## MgAl2GeN4 (space group Pmn2_1, #31), (210) surface plane
r2SCAN results
surface energy: 2.15 J m⁻²

## W24Mo7Sn (space group Fm-3m), (110) surface
PBEsol results
surface energy: 3.29 J m⁻²

## Sc3SbTe2 (space group Immm), (010) surface
r2SCAN+rVV10 results
surface energy: 0.59 J m⁻²

## BaAgIn4 (space group Cmcm, #63), (100) surface plane
r2SCAN results
surface energy: 0.55 J m⁻²

## TaS5 (space group P2_1/m, #11), (001) surface plane
r2SCAN+D4 results
surface energy: 0.12 J m⁻²

## Zr2TaB6 (space group P6/mmm, #191), (10-12) surface plane
r2SCAN results
surface energy: 2.95 J m⁻²

## Zr4Sb3 (space group I-43d), (100) surface
r2SCAN results
surface energy: 1.19 J m⁻²

## Ta4NbC4 (space group I4/m), (001) surface
r2SCAN results
surface energy: 1.96 J m⁻²